According to PET-OMat-S (machine-learned potential), CuInSn (space group F4̄3m) has a bulk modulus of 63 GPa. At the PET-OMat-S (machine-learned potential) level, La₂TeSeH₂ (space group P6̄m2) shows a bulk modulus of 63 GPa. At the MACE-MPA-0 (machine-learned potential) level, ZrRuAl (space group Cmcm) shows a bulk modulus of 142 GPa. At the MACE-MPA-0 (machine-learned potential) level, In5As4P (space group Imm2) shows a bulk modulus of 56 GPa. At the DFT (PBEsol) level, CaMg3Ta2N6 (space group P1) shows a bulk modulus of 114 GPa. According to BLYP, ScRhZn₄ (space group F4̄3m) has a bulk modulus of 102 GPa. At the DFT (PBEsol) level, BaPdO₃ (space group P6₃mc) shows a bulk modulus of 70 GPa. According to HSE06 hybrid DFT, Cr3WSi8 (space group C222) has a bulk modulus of 229 GPa. At the HSE06 hybrid DFT level, SnSi₅C₂ (space group Amm2) shows a bulk modulus of 118 GPa. At the SevenNet-0 (machine-learned potential) level, Rb₄H₂O₂BrCl (space group Pm) shows a bulk modulus of 15 GPa. According to PET-OMat-S (machine-learned potential), Ta₂WN₃ (space group P6̄2c) has a bulk modulus of 322 GPa. At the PET-MAD-S 1.6+D3(BJ) (machine-learned potential) level, In₃Ga₃N₄As₂ (space group P3m1) shows a bulk modulus of 112 GPa. According to DFT (PBEsol), Ta₂V₃Ni (space group R3̄m) has a bulk modulus of 219 GPa. At the BEEF-vdW level, BaIn₂Te₂Se₂ (space group C2) shows a bulk modulus of 20 GPa. At the PET-OMat-S (machine-learned potential) level, Y₃Pd₂Zn (space group P4/mmm) shows a bulk modulus of 76 GPa. According to PET-OMat-S (machine-learned potential), MgAg2SnSe3Te (space group Cm) has a bulk modulus of 41 GPa. At the DFT (PBEsol) level, Sn2GeSiO8 (space group C2/m) shows a bulk modulus of 225 GPa. At the DFT (PBEsol) level, La₃InS₆ (space group R3) shows a bulk modulus of 60 GPa. According to DFT (PBEsol), Ti₅Pd₃ (space group P4/mmm) has a bulk modulus of 159 GPa. At the HSE06+D3(BJ) level, VWS₃Se (space group P3m1) shows a bulk modulus of 70 GPa. At the SevenNet-0 (machine-learned potential) level, TlGa₃Al₂Sb₆ (space group P3m1) shows a bulk modulus of 42 GPa. At the DFT (PBEsol) level, TiAl₄ (space group I4/mmm) shows a bulk modulus of 96 GPa. At the HSE06+D3(BJ) level, HRhTe2 (space group Pmn21) shows a bulk modulus of 39 GPa. At the DFT-LDA level, MgZr3N (space group Pm-3m) shows a bulk modulus of 143 GPa.